DFT results

According to r2SCAN+rVV10, MgZnBiSbN4 in #7 (ε_biax = +2% in the (001) plane, all other strains zero) has a computed smallest direct gap of 1.766 eV. At the DD-r2SCANH level, C18H10Cl2As2 in #14 shows a computed smallest direct gap of 4.517 eV. At the GLLB-SC level, Cd5HgSSe5 in P3m1 shows a computed smallest direct gap of 0.968 eV. At the r2SCAN+D3(BJ) level, C14H8Se2 in #14 shows a computed smallest direct gap of 2.554 eV. At the HSE06 level, beta-gallium(III) selenide in #9 (+2% [001] uniaxial strain) shows a computed smallest direct gap of 2.101 eV. When unstrained Ga2Se3 (β, Cc) is measured, the band gap is 1.98 eV (300 K, electrical). At the LDA level, C2F3N in #36 (P = 3 GPa) shows a computed smallest direct gap of 6.575 eV. At the PBEsol level, Gd2S3-type Y2O3 in Pnma (+1.6% biaxial strain in the (001) plane) shows a computed smallest direct gap of 2.654 eV. When unstrained Y2O3 (Ia-3) is measured, the band gap is 5.6 eV (approximate). At the r2SCANh level, Sn4SO7 in #146 shows a computed smallest direct gap of 1.679 eV. At the r2SCAN level, Al6C3N2 in #166 (remark: doubtful: the gap is so narrow that the bands may be crossed or inverted) shows a computed smallest direct gap of 0.826 eV. According to revPBE0, Mg8SSe7 in P3m1 (-4.5% biaxial strain in the (0001) plane) has a computed smallest direct gap of 4.399 eV. At the PBEsol0 level, Ca2TiO3F2 in #129 shows a computed smallest direct gap of 5.507 eV. According to PBEsol0, Pb2Ti3O8 in #12 has a computed smallest direct gap of 3.744 eV. At the HSE06+D3 level, Sb2Se2Te in #166 shows a computed smallest direct gap of 0.880 eV. At the HSE06 level, Sn4ZnSe5 in I4 shows a computed smallest direct gap of 1.096 eV. At the GW (G0W0 from r2SCAN) level, MgPtO3 in #182 shows a computed smallest direct gap of 4.226 eV. According to B3LYP, Y2TaNbN4O2 in Pm has a computed smallest direct gap of 3.933 eV.